Calculated properties

## WAg2Cu (P4/mmm)
HSE results
remark: doubtful
N(E) within ~0.2 eV of E_F: 0.396 states/eV per atom
avg. Fermi velocity v_F: 5.559 10⁵ m/s

## AsSe2S3F (P1)
rVV10 results
computed bandgap: 0.7 eV

## Zn2Y2Cu2As3P (Cm), -1% equibiaxial strain in (001)
GGA-PBEsol results
volume: 18 A^3/atom

## Al2S3 (C2/m)
GGA-PBEsol results
total-energy difference E − E_I41md: -23.28 meV atom⁻¹

## Sr2H4SeS3 (Cm)
HSE06+D3(BJ) results
remark: without LO-TO splitting
ω_max(Γ): 2714 cm^-1

## SrIrNiB2 (I-4m2)
r2SCAN+rVV10 results
enthalpy of formation: -0.5 eV per atom

## ZrPt2S3Se3 (P3m1)
optB86b-vdW results
volume: 21 A^3/atom

## HfTe (Pnma)
r²SCAN results
enthalpy of formation: -0.8 eV per atom

## MoRu3 (P63/mmc)
GGA-PBEsol results
remark: without LO-TO splitting
ω_max(Γ): 238 cm^-1

## InGaAlN3 (P3m1), +2% [0001] uniaxial strain, lateral dimensions fixed
r²SCAN results
computed bandgap: 1.0 eV

## YHI2 (P63/mmc)
r2SCAN+D3(BJ) results
computed direct band gap: 3.434 eV

## NaS (R3m), at the lattice parameters of NaSe
r²SCAN results
computed bandgap: 1.5 eV

## SrTiSb (I4/mmm), at the lattice parameters of SrScSb
HSE results
computed bandgap: 0.0 eV

## AgCuGa4 (P4/mmm)
WC results
computed bandgap: 0.0 eV

## Sc3InO4Cl2Br2 (Fmm2)
r2SCAN+D3(BJ) results
crystallographic density D_x: 3.843 g/cm3
mean NN distance: 2.239 Å
lattice constant a: 7.068 Å
unit-cell parameter b: 7.918 Å
c: 16.81 Å
average distance from Sc to its 4 nearest neighbors: 2.101 Å

## LaTaN2O (Ima2)
r2SCAN-L results
m_e*: 0.44 mₑ